superlattice of alternating rutile TiO2 and GeO2 layers in the (100) orientation, alternating 3 and 3 cation planes, relaxed to zero stress, space group P2/m, ideal rutile axes, single-domain response at constant strain and 0 K
functional: LDA
remark: the same calculation in r2SCAN+rVV10 missed its lab check; undoped rutile TiO2 comes out much too soft
permittivity between fields of ±1 MV/cm (normal to the layers): 26.7
polarization induced by 1 MV/cm (normal to the layers): 2.27 μC/cm²
energy density stored at 1 MV/cm (normal to the layers): 1.13 J/cm³

amorphous Ga-Zn oxide (Ga:Zn = 1:1), Zn atom (bonded to 3 O; to 4 O without the defect; 2.67 Å from the defect) at an O vacancy holding one H (charge +1; as H on metal; the missing O was bonded to 2 Ga and 2 Zn; nearest metals Ga at 1.8 Å, Zn at 2.0 Å, Ga at 2.5 Å, Zn at 2.7 Å and Zn at 2.9 Å)
functional: HSE06 on r2SCAN geometries
remark: such values missed their lab check; a learned potential made the glass
quadrupole coupling C_Q of ⁶⁷Zn: 50.8 MHz

(001)-oriented polar orthorhombic HfO2 (space group Pca2_1) between short-circuited (111)-oriented platinum electrodes, MFM stack with abrupt interfaces, single-domain FE of 8 cation layers, FCC platinum strained to the FE lattice, P counted from nonpolar cubic fluorite
functional: r2SCAN+rVV10
remark: not checked against measurements; the electrode is strained by up to 6.2%; an electrode reconstructed
out-of-plane zero-field polarization of the structure in the film's middle (counted from cubic fluorite): 59.1 μC/cm²
electric displacement field in the film's middle: 59.7 μC/cm²
out-of-plane strain in the film's middle (relative to the bulk at the same in-plane lattice): -0.3 %

a-InGaZnO4 (low density, 5.53 g/cc), O atom (bonded to 1 In, 1 Ga and 1 Zn at 1.89 to 2.16 Å), melt-quench model no. 2, without defects
functional: r2SCAN with semicore states
remark: such values missed their lab check; a learned potential made the glass
quadrupole coupling C_Q of ¹⁷O: 4.20 MHz

(101) surface of α-cristobalite SiO2 with 4.9 Q³ silanols/nm², band of the antisymmetric C-H stretch of CH3 bonded to N (the higher in wavenumber of 2 such; 3 modes per cell) at the reacting site after the step O-H* + HfCp(NMe2)3 → O-Hf(C5H5)(NMe2)2* + HNMe2, 1.6 nm² supercell
functional: GGA-PBEsol
remark: such values missed their lab check in r2SCAN+rVV10; the product may have lower forms
harmonic wavenumber (intensity-weighted mean): 3026 cm-1

Mn in bcc Mo at the Σ = 3 symmetric tilt boundary, GB plane (111), rotation axis [1-10], 0.69 nm² per solute atom
functional: GGA-PBEsol
remark: only its sign in r2SCAN was checked against measurements
Rice-Wang change in the work of separation per solute atom (negative if embrittling) (solute at its most stable site on either fracture surface): 0.70 eV

bare Si(100) p(2×2) surface with tilted dimers, surface Si atom (bonded to 3 Si, and to O of the adsorbate; 0.3 Å below the adsorbate-free surface's top heavy atom) beside reacted MoOCl4 (split into Cl2MoO (on Si) and 2 × Cl (on Si)), surface coverage 0.85 nm⁻²
functional: r2SCAN ΔSCF on r2SCAN+rVV10 geometries
remark: its lab check passed, but had no case like this; other products may be lower
core-level Si 2p3/2 binding energy (from the vacuum level of the adsorbate-free surface, calibrated to one measured line): 105.49 eV
core-level Si 2p3/2 binding-energy shift (relative to the substrate's own line): 1.24 eV
initial-state part of the Si 2p3/2 shift (relative to the substrate's own line): 1.02 eV
final-state (screening) part of the Si 2p3/2 shift (relative to the substrate's own line): 0.22 eV

amorphous mixed oxide of indium, gallium and zinc in the atomic proportions 1:1:4, O atom (bonded to 1 Ga and 2 Zn; 3.62 Å from the defect) at interstitial H (charge +1; as a hydroxyl; nearest metals Ga at 2.5 Å, Zn at 2.5 Å, Zn at 2.5 Å, Zn at 2.6 Å and Zn at 2.9 Å)
functional: r²SCAN
remark: such values missed their lab check; a learned potential made the glass
quadrupole coupling C_Q of ¹⁷O: 5.54 MHz
field-gradient asymmetry η: 0.49

substitutional Cu at the Mo site 2.3 Å below the Mo/Si-terminated (110) surface of tetragonal MoSi2
functional: BEEF-vdW on rescaled rev-vdW-DF2 geometries
remark: the same calculation in rev-vdW-DF2 missed its lab check on pure metals
substitution energy (Cu taken from solid Cu, Mo returned to solid Mo): 3.07 eV
segregation energy (from the like site 4.6 Å deep, negative if this site is favored): -0.16 eV

Rh(CO) adsorbed on the Rh(111) surface precovered with 9.9 × 10^14 AlCl/cm², 1.01 nm² surface supercell
functional: rev-vdW-DF2
remark: this method missed its lab check on clean surfaces; the surface itself rearranges; the layer rearranges into a higher form than its reference, and a lower one may exist
formation energy (against Rh(s), CH4(g), H2O(g) and H2(g)): 2.27 eV
change in adsorption energy from the clean surface (positive if weaker): 0.22 eV

vacuum-separated ZrO2 (110) slab containing 8 cation planes and constructed from the non-centrosymmetric orthorhombic structure (space group Pca2_1), polarization along c, HF adsorbed on both sides, 1 per side per 37 Å² surface cell
functional: HSE06 on r2SCAN+rVV10 geometries
remark: this method missed its lab check; sensitive to the arrangement of H; the k-mesh can miss a band edge
ionisation energy (from the bulk band edge, mean of both faces): 8.29 eV

F at an interstitial site in amorphous In-Ga-Zn oxide (In:Ga:Zn = 10:1:1 at. ratio), site of a threefold-coordinated fluoride anion at charge -1, F bound to Zn at 2.05 Å and In at 2.33 and 2.35 Å, EF at the bottom of the conduction band, with respect to ½F2
functional: DD-PBE0
remark: a learned potential made the glass; not checked against measurements; one site in one model
formation energy (charge -1): -2.89 eV

m-hafnium oxide, B_i, in the lowest-energy configuration along its migration path
functional: HSE06
remark: a rival form or path lies close; not checked against measurements
relaxation volume (charge +3, Fermi level at the valence band top): 7.1 Å³
relaxation volume (charge +3, Fermi level at the conduction band bottom): 7.3 Å³

3C-silicon carbide (space group F-43m), Au_C
functional: HSE06
remark: spin-orbit coupling matters here, and is left out; less sure for a partly filled d or f shell
transition level above valence band (+3/+2): 1.26 eV
transition level below conduction band (+3/+2): 0.96 eV
transition level above valence band (+2/+1): 1.66 eV
transition level below conduction band (+2/+1): 0.56 eV

reaction Ir(EtCp)(chd)(g) + 26 H2O(g) → Ir(s) + 13 CO2(g) + 69/2 H2(g), chd: 1,3-cyclohexadiene
functional: optB88-vdW//rev-vdW-DF2
remark: this method missed its lab check, putting depositions too far uphill
electronic reaction energy: 10.14 eV
reaction free energy with each gas at 1 bar (200 °C): -6.47 eV
reaction free energy with each gas at 1 bar (300 °C): -8.66 eV
reaction free energy with each gas at 1 bar (400 °C): -10.95 eV

amorphous In-Zn-O with In:Zn = 1:3, O atom (bonded to 1 In and 3 Zn; 3.03 Å from the defect) at interstitial H (charge -1; as a hydroxyl; nearest metals Zn at 2.4 Å, Zn at 2.5 Å, Zn at 2.6 Å, Zn at 2.6 Å and Zn at 2.7 Å)
functional: LAK on r2SCAN geometries
remark: such values missed their lab check; a learned potential made the glass; it may ionize in a larger cell; metals trap two of the electrons, and in HSE06 such forms are almost never as stable as charge +1; the sign means little, as η is near 1
quadrupole coupling C_Q of ¹⁷O: -1.61 MHz

unimolecular decomposition of the free ReO(NH2) cation to O + Re(NH2)⁺
functional: ωB97M-V//ωB97X-D3(BJ)
remark: not checked against measurements
dissociation energy at 0 K: 5.87 eV

gas-phase dissociative ionization e⁻ + AlH3(py) → AlH2(py)⁺ + H + 2 e⁻, py: pyridine
functional: PBE0-D3(BJ)//ωB97X-D3(BJ)
remark: not checked against measurements
thermochemical threshold energy at 0 K: 8.52 eV

amorphous In-Ga-O with In:Ga = 3:1, In atom (with a share of the trapped electrons; neighbours O at 2.12, 2.16, 2.17, 2.20 and 2.47 Å; nearest metal Ga at 2.77 Å; 3.69 Å from the defect) at an O vacancy holding one H (charge -1; as H on metal; the missing O was bonded to 3 In and 1 Ga; nearest metals In at 2.1 Å, Ga at 2.2 Å, In at 2.5 Å, In at 2.7 Å and In at 3.7 Å)
functional: HSE06 ΔSCF on r2SCAN geometries
remark: not checked against measurements; a learned potential made the glass; it may ionize in a larger cell; metals trap two of the electrons, and in HSE06 such forms are almost never as stable as charge +1; without the cell's charged background, about 0.2 eV higher per unit of positive charge
core-level In 3d binding-energy shift (relative to its element's mean in the defect-free film): -0.71 eV

W(110) (clean surface), ordered monolayer of the phosphonic acid C12H27O3P (R-PO(OH)2 → RPO3* + H2, R = dodecyl)
functional: optB88-vdW on rev-vdW-DF2 geometries
remark: not checked against measurements; a small difference, which magnifies errors
reaction energy per added molecule (on going from 3.54 to 4.04 per nm², negative if favourable): -5.3 eV
reaction energy per added molecule (on going from 4.04 to 4.72 per nm², negative if favourable): -5.2 eV

Ge–Si bond oxidation in GeH3-SiH3 (SiGe cluster model) by aqueous H2O2, extra explicit H2O: 3, etchant: 1 mol/L, reaction type: multistep oxidation
functional: ωB97M-V/C-PCM//B3LYP-D4
remark: this method missed its lab check; ωB97M-V's barriers for Ge and SiGe are far above those from measured etch rates
Gibbs energy barrier at 25 °C (largest rise from the reactants or any minimum reached first): 141.8 kJ/mol
log10 of the Eyring rate per bond in s⁻¹ (25 °C, 1 mol/L of etchant): -12.0

amorphous Si3N4 with 4.3 NH2 and 4.3 NH per nm², benzoic acid adsorbed, 1.16 nm² cell
functional: transition-state theory on HSE06-D3(BJ)//r2SCAN+rVV10
remark: not checked against measurements; one patch of a glass that a learned potential made; the slab has a lower form
Arrhenius activation energy of molecular desorption (250 °C): 1.19 eV
log10 of the rate constant of molecular desorption in s⁻¹ (150 °C): 4.1
log10 of the rate constant of molecular desorption in s⁻¹ (250 °C): 6.8
log10 of the rate constant of molecular desorption in s⁻¹ (350 °C): 8.7
log10 of the rate constant of molecular desorption in s⁻¹ (450 °C): 10.0

Ruddlesden-Popper phase Sr3Hf2O7, Cmc21 symmetry, no applied stress, a ≤ b in the frame of the ideal RP cell
functional: LDA
remark: the same calculation in PBEsol on the r2SCAN+rVV10 structure missed its lab check
optical permittivity along a: 4.24
optical permittivity along b: 4.24
optical permittivity along c: 4.21

dipolar dissociation (DD) channel e⁻ + SiCl2(NH2) → Cl⁻ + [SiCl(NH2)]⁺ + e⁻ (gas phase)
functional: r2SCAN-D4//ωB97X-D3(BJ)
remark: not checked against measurements
thermochemical threshold energy at 0 K: 8.14 eV